Compound & Space group & Case & Functional & Ionization energy [eV] \\
\hline
tetragonal CdBeSi$_{2}$P$_{4}$ (100) & I$\bar{4}$ & top layer 2 P, then BeCdSi$_{2}$, from the bulk band edges & hybrid DFT (HSE06) & 5.83 \\
orthorhombic KN$_{3}$H$_{8}$ (100) & C222$_{1}$ & top layer a half-occupied layer of K, then 2 H, from the bulk band edges & r²SCAN+rVV10 & 3.24 \\
Y4Zr3O12 & P1 & (12-3) surface, ending in Y4Zr3O12 over Y4Zr3O12, from the bulk band edges & DFT (r2SCAN) & 5.84 \\
cubic Sn$_{3}$MnBa$_{4}$O$_{12}$ (211) & Im$\bar{3}$m & top layer a half-occupied layer of O, then Ba$_{2}$MnSnO$_{2}$, from the bulk band edges & r²SCAN+U & 6.22 \\
Eu2GeB2O8 & Pbcn & (100) surface, ending in O over B, from the bulk band edges & DFT (r2SCAN) & 6.67 \\
Ba7Nb(BO3)6 & R-3 & (3-2-12) surface, ending in O over 2 O, from the bulk band edges & DFT (r2SCAN) & 2.74 \\
trigonal KCaBe$_{2}$B$_{2}$O$_{6}$F (11$\bar{2}$0) & P$\bar{3}$1c & top layer O, then O and O, from the bulk band edges & hybrid DFT (HSE06) & 8.68 \\
BaZn2O3 & Immm & (001) surface, ending in BaO over Zn, from the bulk band edges & hybrid DFT (HSE06) & 3.69 \\
monoclinic NaBC$_{6}$H$_{3}$F$_{5}$ (10$\bar{2}$) & P2$_{1}$ & top layer F, then H, from the bulk band edges & r²SCAN+rVV10 & 6.25 \\
orthorhombic Bi$_{2}$SeS$_{2}$ (101) & Immm & top layer Bi, then S, from the bulk band edges & r²SCAN+rVV10 & 4.92 \\
tetragonal MoSrO$_{4}$ (101) & - & top layer Sr, then O, from the bulk band edges & DFT (r2SCAN) & 6.03 \\
orthorhombic InLa$_{3}$Te$_{6}$ (010) & Cmc2$_{1}$ & top layer 2 Te, then Te, from the bulk band edges & hybrid DFT (HSE06) & 5.65 \\